Computed values

We ran DFT-HSE06 on CaMn₂Bi₂ (space group P2₁/m) and found that its calculated bandgap energy is 0.36 eV. When Ta₂VPtN (space group P4/mmm) is calculated with DFT-r2SCAN, the number of 5d electrons per tantalum atom in filled states is 3.8, the mean energy of the filled tantalum 5d states measured from the Fermi level is -3.30 eV, the number of 3d electrons per vanadium atom in filled states is 3.8, the mean energy of the filled vanadium 3d states measured from the Fermi level is -2.34 eV, the number of 5d electrons per platinum atom in filled states is 8.8 and the mean energy of the filled platinum 5d states measured from the Fermi level is -4.23 eV. When KAgPu₂Cl₈ (space group P2/m) is calculated with r2SCAN+U, the mean Bader basin volume V_Bader of K is 21.0 Å^3, the mean Bader basin volume V_Bader of Ag is 20.8 Å^3, the mean Bader basin volume V_Bader of Pu is 21.1 Å^3 and the mean Bader basin volume V_Bader of Cl is 34.5 Å^3. When Ca₂CoO₄ (space group P2₁/c) is calculated with r2SCAN+U shifted to the HSE06 gap, the long-wavelength index of refraction is 2.07, the ε∞ is 4.30, the index of refraction n for 589 nm light is 2.21, the long-wavelength birefringence is 0.112, the 589 nm birefringence is 0.147 and the νd is 8.7. We ran DFT-r2SCAN on La₁₁Cu₄Al₉ (space group Cmmm) and found that its Drude plasma energy ħΩ_p is 2.24 eV, its root-mean-square Fermi velocity is 2.88 ×10⁵ m/s, its resistivity–mean free path product (ρλ) is 30.8 ×10⁻¹⁶ Ω m², its min. plasma freq. is 1.63 eV, its maximum plasma energy ħω_p is 3.07 eV and its electrical resistivity times electron mean free path (ρ·λ) for transport along the best axis is 16.7 ×10⁻¹⁶ Ω m². When RbK2Cu3Sb2 (space group R-3m) is calculated with r2SCAN+rVV10, the Vzz(Rb) is -1.41 ×10²¹ V/m², the EFG asymmetry parameter η at the Rb site is 0.00, the magnitude of the Rb quadrupole coupling constant is 4.55 MHz, the highest pure quadrupole resonance frequency of rubidium is 2.28 MHz, the Vzz(K) is 1.73 ×10²¹ V/m² and the EFG asymmetry parameter η at the K site is 0.00. We ran DFT-r2SCAN on BaCaSc₂F₁₀ (space group I4/mmm) and found that its basal-plane hole effective mass is 25 m₀ and its mh* along c is 30 m₀. We ran DFT-r2SCAN on antimony-121 Mössbauer spectra of Au₄In₂SnSb (space group Fmmm) and found that its Sb isomer shift δ (vs. InSb) is -1.74 mm/s, its Sb quadrupole coupling constant is -1.08 mm/s, its Vzz(Sb) is 2.47 ×10²¹ V/m² and its EFG asymmetry parameter η at the Sb site is 0.64.